DFT results

HfPtGe [#62], fixed WPtGe cell; PET-MAD-S 1.6 (machine-learned potential); bulk modulus: 249 GPa
Sr2CdZnO2Se2 [P3m1]; HSE06; bulk modulus: 57 GPa
C$_{22}$H$_{12}$Te$_{4}$ [#2]; rVV10; bulk modulus: 13 GPa
HfIrIn$_{5}$ [#123]; PBEsol; bulk modulus: 98 GPa
Zn$_{2}$In$_{2}$GaGe [#2], P$\bar{1}$ configuration, 67% heteroatomic pairs; PBEsol; bulk modulus: 60 GPa
tritin tetraoxide (Sn$_{3}$O$_{4}$) [#14]; LDA; bulk modulus: 45 GPa
V$_{2}$Au [#12]; PBEsol; bulk modulus: 191 GPa
Be$_{3}$HgTe$_{4}$ [#215]; PBEsol; bulk modulus: 55 GPa